Computed values

tetragonal Al₄Ag₂Ni in I4mm, #107
functional: MGGAC
density of electronic states g(E) within roughly 0.4 eV on either side of the Fermi level: 0.358 states/eV per atom

Ti2Pt3 in Cmcm, (001) surface, 4.6 Å film
functional: r²SCAN
work function φ: 4.50 eV